{"formula": "isolated neutral Sr–Mo atom pair", "case": "most stable electronic state found, plus sign indicates excess positive charge on the Mo side", "xc": "scalar-relativistic r2SCAN", "dipole moment function μ(R) at R = 1.4 Å [D]": -0.15, "dipole moment function μ(R) at R = 1.5 Å [D]": -0.67, "dipole moment function μ(R) at R = 1.6 Å [D]": -1.26, "dipole moment function μ(R) at R = 1.8 Å [D]": -2.55, "dipole moment function μ(R) at R = 2 Å [D]": -2.97, "dipole moment function μ(R) at R = 2.2 Å [D]": -3.62}
{"formula": "amorphous indium zinc oxide with an atomic In:Zn ratio of 1:2", "case": "Zn atom (bonded to 4 O; 3.69 Å from the defect) at an O vacancy holding one H (charge -1; as H on metal; the missing O was bonded to 1 In and 3 Zn; nearest metals In at 1.9 Å, Zn at 1.9 Å, Zn at 2.3 Å, Zn at 2.4 Å and Zn at 3.6 Å)", "xc": "HSE06 on r2SCAN geometries", "remark": "such values missed their lab check; a learned potential made the glass; it may ionize in a larger cell; metals trap two of the electrons, and in HSE06 such forms are almost never as stable as charge +1", "zinc-67 quadrupolar coupling C_Q [MHz]": -20.7}
{"formula": "the gas-phase reaction SiH3(tBu) → SiH4 + Me2C=CH2", "xc": "ωB97M(2)//PBE0-D3(BJ)", "remark": "not checked against measurements", "enthalpy of activation at 298 K (one step) [kJ/mol]": 367.3}
{"formula": "a-Al2O3 (7.2 OH/nm²)", "case": "reaction [C2H5S2]* + MoO2Cl2 → Cl* + [C2H5S2]MoO2Cl at a full inhibitor layer of 1,2-ethanedithiol (bound by ethanedithiol + OH* → C2H5S2* + H2O; 2.7 per nm²), 1.11 nm² slab cell, gas phase at 10 Pa", "xc": "transition-state theory on r2SCAN+rVV10", "remark": "not checked against measurements; an unconfirmed saddle; in the adsorbed product the ligand only bridges to the surface; one patch of a glass that a learned potential made; the slab has a lower form; with estimated vibrations", "log10 of the reverse rate constant in s⁻¹ at 400 °C": 6.8}
{"formula": "fluorite CaF2", "case": "H–O defect pair (H(i)–O(F)), lowest-energy configuration for each charge state", "xc": "HSE06 hybrid DFT", "remark": "not checked against measurements", "ΔE^f (q = 0, hydrostatic, ΔV/V_0 = -1.5%) [meV]": 34, "ΔE^f (q = 0, hydrostatic, ΔV/V_0 = +1.5%) [meV]": -33, "E_f(ε) − E_f(0) for charge state q = 0, biaxial strain ε = -2% in the (001) plane, most favorable orientation [meV]": 64, "E_f(ε) − E_f(0) for charge state q = 0, biaxial strain ε = +2% in the (001) plane, most favorable orientation [meV]": -71, "formation enthalpy change of the defect in charge state 0 with uniaxial loading along [110] to -1% strain, preferred orientation [meV]": -4, "formation enthalpy change of the defect in charge state 0 with uniaxial loading along [110] to +1% strain, preferred orientation [meV]": -21}
{"formula": "Al-terminated Al3Ti(110) with an adsorbed Br atom", "xc": "RPBE//rev-vdW-DF2", "remark": "the same calculation in rev-vdW-DF2 missed its lab check on binding energies", "Gibbs adsorption energy within the harmonic approximation at 200 °C and 10 Pa [eV]": -1.86, "Gibbs adsorption energy within the harmonic approximation at 300 °C and 10 Pa [eV]": -1.66, "Gibbs adsorption energy within the harmonic approximation at 400 °C and 10 Pa [eV]": -1.46}
{"formula": "argutite (GeO2)", "case": "Al dopant on a Ge site (Al(Ge)), charge 0, spin 1/2, about Cs symmetry, nucleus: Al with 6 O at 1.83 to 1.97 Å, part of the defect, 1.97 Å from the atom with the most spin", "xc": "PBEsol on HSE06 geometries", "²⁷Al quadrupolar coupling constant [MHz]": -4.23, "∫(ρ↑ − ρ↓) dV over the atom's Voronoi cell [electrons]": -0.004}
{"formula": "amorphous indium gallium oxide with an atomic In:Ga ratio of 1:1", "case": "Ga atom (bonded to 4 O; 2.80 Å from the defect) at interstitial H (charge -1; as a hydroxyl; nearest metals In at 2.4 Å, In at 2.5 Å, Ga at 2.8 Å, In at 2.9 Å and In at 3.0 Å)", "xc": "LAK on r2SCAN geometries", "remark": "such values missed their lab check; a learned potential made the glass; it may ionize in a larger cell; metals trap two of the electrons, and in HSE06 such forms are almost never as stable as charge +1; includes a lasting rearrangement of the glass", "⁷¹Ga quadrupolar coupling constant C_Q [MHz]": -12.4}
{"formula": "t-phase ZrO2 (P42/nmc) with 9.38% Be (cation-site basis) and 4.69% compensating O vacancies (O-site basis)", "case": "cell and ions relaxed to zero stress, single Zr29Be3O61 SQS cell", "xc": "DFT (PBEsol)", "remark": "not checked against measurements; the tetragonal cell is distorted, and is tetragonal only on average", "calculated VBM–CBM gap (counting any defect levels) [eV]": 3.9}
{"formula": "Mg-doped rutile TiO2 with 1 Mg replacing Ti and 1 O vacancy per 8 formula units", "case": "(001) film, biaxial strain ε = -2%, minimum-energy configuration among those sampled, Cm space group", "xc": "DD-PBE0 on r2SCAN+rVV10 geometries", "remark": "not checked against measurements", "calculated VBM–CBM gap [eV]": 3.6}
{"formula": "monoclinic HfO2", "sg": "P21/c", "case": "Re on Hf's site, net spin 3 μB at charge 0 and 2 μB at charge -1", "xc": "r2SCAN meta-GGA", "remark": "the host also self-traps holes; such values missed their lab check", "PL band width W(0 K) for hole capture by the -1 state [eV]": 0.50}
{"formula": "cubic diamond (C)", "case": "interstitial N atom (N(i)), charge state -1", "xc": "DFT (PBEsol)", "remark": "from a small supercell, whose images affect the defect strongly", "on-site spring constant k_min of nitrogen in the most compliant direction [eV/Å²]": 11.1, "intermediate principal value of the onsite force-constant tensor Φ_ii of the nitrogen atom [eV/Å²]": 72.9, "on-site spring constant k_max of nitrogen in the direction of greatest stiffness [eV/Å²]": 97.6}
{"formula": "bilayer H-MoTe2 with 3R-type AbA BcB stacking", "case": "stacking listed bottom to top, anions in uppercase", "xc": "r2SCAN+rVV10", "remark": "not checked against measurements", "potential step (top vacuum minus bottom vacuum) [mV]": -51.6, "K-point splitting of the top two valence bands [meV]": 58, "avg. ESP at upper-layer atoms minus avg. ESP at lower-layer atoms [mV]": -49.2, "Δn_e transferred from the lower to the upper layer [×10¹² cm⁻²]": 1.53}
{"formula": "gas-phase bond cleavage in TiFCl2⁻ yielding TiFCl + Cl⁻", "xc": "ωB97M-V//ωB97X-D3(BJ)", "remark": "not checked against measurements", "dissociation energy (T = 0 K) [eV]": 2.86}
{"formula": "amorphous Zr2Al2O7", "case": "reaction Al-O + HF → Al-F + H-O of one molecule with one Al-O bond, at one 1.78 Å bond picked as typical, with the attacked Al bonded to 5 O, and the leaving O to 2 Al and 1 Zr at angles of 95° and 136° to the bond, in the product", "xc": "r2SCAN+rVV10", "remark": "a learned potential made the glass; other bonds change too; the molecule falls apart with no barrier; the attacked bond doesn't fully break", "leaving-group distance d(Al–O_lg) at the attacked Al [Å]": 1.87, "Al–F distance (attacked atom to the molecule's F) [Å]": 1.75, "distance of the transferred hydrogen atom from the molecule's fluorine atom [Å]": 1.92, "distance d(O–H) between the leaving and transferred atoms [Å]": 0.98}
{"formula": "amorphous multicomponent oxide with In, Ga and Zn cations in a mole ratio of 1:1:2", "case": "O atom (bonded to 1 In, 1 Ga and 2 Zn; 3.72 Å from the defect) at interstitial H (charge +1; as a hydroxyl; nearest metals Ga at 2.4 Å, Zn at 2.5 Å, Ga at 3.2 Å, In at 3.3 Å and In at 3.6 Å)", "xc": "r2SCAN meta-GGA", "remark": "such values missed their lab check; a learned potential made the glass", "NQCC C_Q for ¹⁷O [MHz]": -2.94, "electric field gradient asymmetry parameter": 0.81}